Simulation summary

## monoclinic Ir3Si5 [P21/c], chromium substituting for iridium (CrIr)
the study of a defect (r²SCAN, against HSE06's band edges) results
ΔH_f of the defect at E_F = E_VBM + E_g/2 in its most favorable growth limit: 0.29 eV

## orthorhombic ScBiSe3 [Pnma]
the study of doping limits (r²SCAN+rVV10, against HSE06's band edges) results
p-type doping limit above the VBM: -0.06 eV
CBM energy minus n-type Fermi-level pinning energy: 0.08 eV
max(n-type doping limit below CBM, p-type doping limit above VBM): 0.08 eV

## triclinic VTa8Ti7C16 [P-1]
DFT-r2SCAN results
ρ_calc: 9.93 g/cc
E_compound − E_competing phases: 23 meV per atom
cohesive energy: 7.82 eV per atom
density of states at the Fermi level: 0.31 per eV per atom

## monoclinic Mo7Nb3 [C2/m], (310) face
r²SCAN+rVV10 results
surface energy: 3.44 J/m^2

## In2SbP [I-42d], temperature: 300, bands: hse06, carriers: electrons, doping: 19
AMSET (r²SCAN's bands fitted to HSE06's, with spin-orbit coupling) results
Seebeck coefficient calculated with AMSET at room temperature and an electron concentration of 10¹⁹ cm⁻³: -45 uV/K
AMSET-calculated power factor (PF) at room temperature, maximised over electron concentration: 11.6 μW/(cm K²)
(S²σ)_max along the best-performing axis (n-type, T = 300 K, AMSET): 11.9 μW/(cm K²)
n-type power factor anisotropy at room temperature (AMSET, best-axis peak over worst-axis value at the same doping): 1.0
maximum figure of merit zT under electron doping at room temperature using an assumed lattice thermal conductivity: 0.27

## cubic Pt4Tl4O13 [F-43m], without spin polarization
DFT-r2SCAN results
average volume per atom: 12.6 Å^3/atom

## In7Te10 [R32], interstitial K
r²SCAN+rVV10, against HSE06's band edges results
donor transition level below the conduction band minimum: 0.16 eV
acceptor level position above E_v: 1.56 eV
ionisation energy of the defect's deepest level with respect to the closer band edge: 0.16 eV

## rhombohedral Zr7Sr2O16 [R-3]
r²SCAN+U ΔSCF, scaled to measurement results
estimated E_abs (Ce³⁺, lowest 4f→5d): 3.21 eV

## orthorhombic Sn4Cu4Sm3 [Immm]
DFT-r2SCAN results
ρ_calc: 8.39 g/cc
E_compound − E_competing phases: -20 meV per atom
density of states at the Fermi level: 0.20 per eV per atom

## MgAl2SnN4 [Pmn21]
DFT-r2SCAN results
total magnetic moment per atom: 0.00 μ_B/atom

## orthorhombic HfSc4N5 [Immm], selenium interstitial defect (Se_i)
DFT-r2SCAN results
M_tot(host cell + one Se atom) − M_tot(host cell): 0.00 μB

## LaAsO4 [I41/a], (001) surface
RPBE results
RPBE adsorption energy of H: 0.56 eV